Simulation summary

Task: estimate the GGA-PBEsol result for Fe$_{3}$Co$_{2}$Ni$_{7}$ (001) in C2, No. 5 (12.1 Å thick) (remark: doubtful).
Answer: spin polarisation in the vicinity of the Fermi level -64.15 %

Task: estimate the GGA-PBEsol result for the (11-20) surface of Co3NiCu3 in R3m (4.9 Å film) (remark: doubtful).
Answer: spin polarisation in the vicinity of the Fermi level -63.21 %

Q: What does HSE12 give for RuNi$_{2}$Pt$_{2}$Pd in I$\bar{4}$m2, No. 119?
A: The spin polarisation in the vicinity of the Fermi level is -11.14 % and the maximum site-projected spin moment is 2.145 μ_B.

Q: What does r²SCAN give for the Br$_{\mathrm{O}}$ defect (site 2 of 3) in Ruddlesden–Popper Sr$_{3}$V$_{2}$O$_{7}$ (substitution level 1/28)?
A: The spin polarisation in the vicinity of the Fermi level is 95.22 % and the net spin magnetization integrated over the cell is 9 μ_B.

Q: What does LDA give for the Co$_{\mathrm{Pt}}$ defect in PtAu$_{3}$ in P$\bar{6}$m2, No. 187 (substitution level 1/9)?
A: The spin polarisation in the vicinity of the Fermi level is -14.85 %, the net spin magnetization integrated over the cell is 1.679 μ_B and the maximum site-projected spin moment is 1.819 μ_B.

Q: What does r²SCAN give for Cs$_{3}$OsO$_{4}$ in I4/mmm, No. 139?
A: The spin polarisation in the vicinity of the Fermi level is 98.28 % and the maximum site-projected spin moment is 0.466 μ_B.

Task: estimate the r²SCAN result for the Fe$_{\mathrm{In}}^{0}$ defect in FeIn$_{2}$O$_{4}$ in I4$_{1}$/amd, No. 141 (periodic cell with 28 atoms).
Answer: spin polarisation in the vicinity of the Fermi level -94.46 %, net spin magnetization integrated over the cell 21.14 μ_B and maximum site-projected spin moment 3.741 μ_B

Q: What does LDA give for the V$_{\mathrm{Ir}}^{0}$ defect in UIrGa$_{5}$ in P4/mmm, No. 123 (periodic cell with 28 atoms) (remark: doubtful)?
A: The spin polarisation in the vicinity of the Fermi level is 10.49 % and the maximum site-projected spin moment is 1.427 μ_B.

Q: What does HSE give for a neutral O vacancy (next to 2 Bi) in Ba4FeBi3O12 in Im-3m (40-atom cell) (remark: doubtful)?
A: The spin polarisation in the vicinity of the Fermi level is 12.88 % and the net spin magnetization integrated over the cell is 9.235 μ_B.

Q: What does r²SCAN give for the In$_{\mathrm{Co}}^{0}$ defect in InCoF$_{6}$ in R$\bar{3}$, No. 148 (periodic cell with 32 atoms)?
A: The spin polarisation in the vicinity of the Fermi level is -99.96 %, the net spin magnetization integrated over the cell is 12 μ_B and the maximum site-projected spin moment is 3.219 μ_B.

Q: What does GGA-PBEsol give for a (0001) thin film of Ba (thickness of about 14 Å, with substitution of the outermost Ba by Eu)?
A: The spin polarisation in the vicinity of the Fermi level is 38.84 % and the maximum site-projected spin moment is 7.211 μ_B.

Q: What does GGA-PBEsol give for the Co$_{\mathrm{Ni}}$ defect (8-fold site) in YbNi$_{5}$ in P6/mmm, No. 191 (substitution level 1/30)?
A: The spin polarisation in the vicinity of the Fermi level is -42.70 % and the maximum site-projected spin moment is 1.553 μ_B.